First-principles data

Calculations on SmFeSi (space group P4/nmm) with DFT (r2SCAN) yield an unscreened Drude plasma frequency ħω_p of 1.96 eV, a lowest plasmon excitation energy of 15.71 eV, a total solar absorptance of an opaque surface of 49 %, a light transmittance τ_v of a 10 nm layer of 36 % and an average imaginary part of the interband relative permittivity (800–2500 nm) of 31.

Calculations on iron molybdenum selenide (FeMo₂Se₄) (space group P-1, no. 2) with DFT (r2SCAN) yield a bulk modulus of 51 GPa.

Calculations on potassium protactinium plutonium telluride (K₃PaPu₂Te₆) (space group C2/m, no. 12) with r²SCAN+rVV10 yield a net magnetic moment μ of 1.0 μB per atom.

With r²SCAN+rVV10, we obtain for the Cs-Rb-Tl-Bi compound CsRb₂TlBi₂ (space group Ibam, no. 72) an atomic volume of 48 Å3/atom.

Calculations on SrFe2(SeO3)4 (space group P2/m) with r²SCAN+U yield a highest spin moment in any atom-centred sphere of 4.02 μB.

Calculations on the Ba-Ca-Pd-Ag compound BaCaPdAg (space group R3m, no. 160) with DFT (r2SCAN) yield a formation enthalpy of -0.4 eV atom⁻¹.

With DFT (r2SCAN), we obtain for the Ba-Rh-Ga compound BaRhGa₂ (space group Pmmn, no. 59) a ρλ along the worst axis of 46.0 ×10⁻¹⁶ Ω m².

Calculations on VMnCoGa (space group P-43m) with DFT (r2SCAN) yield an atomic volume of 12 Å3/atom.

With DFT (r2SCAN), we obtain for the Sr-Ga-Sn compound SrGa₄Sn₄ (space group P4₂/nmc, no. 137) a σ_abs/V for a small spherical nanoparticle in water at λ = 400–700 nm of 7.7 μm²/μm³ and a σ_abs/V for a small spherical nanoparticle in water at λ = 700–1350 nm of 1.9 μm²/μm³.

Calculations on C₂H₄N₁₂ (space group P2₁/c, no. 14) with r²SCAN+rVV10 yield a modulus of rigidity (G) of 8.2 GPa, a modulus of elasticity in tension of 20.8 GPa, a Poisson ratio of 0.27, a crystallographic density D_x of 1.74 g cm⁻³, a bulk modulus of 14.4 GPa and a universal elastic anisotropy (A_U) of 7.5.

Calculations on the In-Ga-Sn compound In₂Ga₃Sn (space group C2/c, no. 15) with DFT (r2SCAN) yield a Ga 4p orbital occupancy per atom of 1.9, a normalized first moment of the occupied Ga 4p projected density of states about E_F of -3.88 eV, a Sn 5s orbital occupancy per atom of 1.5, a normalized first moment of the occupied Sn 5s projected density of states about E_F of -6.46 eV, a Sn 5p orbital occupancy per atom of 2.2 and a normalized first moment of the occupied Sn 5p projected density of states about E_F of -3.18 eV.

With r²SCAN+rVV10, we obtain for palladium rhenium oxide (PdRe₂O₈) (space group P-3, no. 147) a valence band edge splitting ΔE_v between spin channels of 0.74 eV and a fully spin-polarised energy range at the bottom of the conduction band of 1.39 eV.